DFT results

Compound	Symmetry	Case	Method	Remark	Result
Sb6Al2N7P	Cm	-	PBE	-	DOS within ~0.4 eV of E_F 0.256 states/eV per atom
α-LiFeO2-type lithium indium oxide	-	+1% axial strain in the [001] direction	PBE	without LO-TO splitting	maximum zone-center phonon frequency (no LO-TO splitting) 532 cm-1